First-principles data

r²SCAN + SOC run on MgBiO2F [No. 99] finished: bandgap (r2SCAN, SOC included) = 2.50 eV
r2SCAN meta-GGA run on IrAcSbO [No. 129] finished: DOS at EF = 0.32 per eV per atom
r2SCAN meta-GGA run on GaPt9Nb2 [No. 123] finished: ΔEf = -0.60 eV per atom
HSE06 hybrid DFT run on AgKH2 [No. 122] finished: computed Eg^dir = 3.91 eV, computed electronic band gap Eg with SOC included = 3.16 eV
r2SCAN meta-GGA run on eta-Mo3Fe3N [Fd-3m] finished: magnetization = 1.14 T, spin polarization at the Fermi level = -3 %
r²SCAN+rVV10 run on Ba6AsN2Br3 [No. 12] finished: ΔE_hull = 28 meV per atom, cohesion energy = 4.14 eV per atom, crystal density = 5.10 g/cm3
r²SCAN+rVV10 run on Ba3Na4As4 [No. 71] finished: DOS effective mass md* of the conduction band = 1.5 m_e, effective DOS Nc (T = 300 K) = 4.5e+19 cm⁻³, energy offset of the second conduction band from the first = 1.15 eV, effective mass (holes) = 0.55 m_e, valence-band density-of-states effective mass = 0.80 m_e, effective density of states in the valence band at 300 K = 1.8e+19 cm⁻³
r2SCAN meta-GGA run on Ti8NiZn3 [P4/mmm] finished: shear modulus = 58.2 GPa, elastic modulus (E) = 152 GPa, Poisson ratio = 0.30, crystal density = 5.63 g/cm3, bulk modulus of elasticity = 128 GPa, universal elastic anisotropy (AU) = 2.4